Calculated properties

| Formula | Space group | Case | Functional | Remark | Result |
|---|---|---|---|---|---|
| SbGa4As5 | R3m | - | rev-vdW-DF2 | doubtful: it includes the strain energy of another functional's geometry | formation energy per atom -0.11 eV/atom |
| cubic TiCu7 | #225 | in the unit cell of TiIr7 | PBEsol+SOC | - | density of states within about 0.2 eV of the Fermi energy 0.814 states/eV per atom; largest magnitude of the atomic orbital moment μ_L 0.010 μB |
| monoclinic Ti2TaNbCu8 | #12 | under biaxial strain of +1% in the (010) plane | DFT-PBEsol | without LO-TO splitting | highest optical phonon frequency at Γ 310 cm^-1 |
| orthorhombic Nb3W2 | #69 | - | SG4 | - | density of states within about 0.4 eV of the Fermi energy 0.873 states/eV per atom |
| tetragonal VCrNi8 | #83 | under biaxial strain of +2.4% in the (001) plane, other dimensions fixed | DFT-r2SCAN | - | mean nearest-neighbour distance 2.480 angstrom; minimum first-shell distance around Cr 2.471 angstrom; maximum distance from Cr to its first-shell neighbors 2.538 angstrom |
| tetragonal Hg6SeTe5 | #115 | - | DFT-PBEsol | - | formation energy per atom -0.15 eV/atom |
| cubic RhZnSn | #216 | - | DFT-r2SCAN | - | formation energy per atom -0.33 eV/atom |
| monoclinic Cu2HgSnS2TeSe | #8 | - | DFT-r2SCAN | - | formation energy per atom -0.31 eV/atom |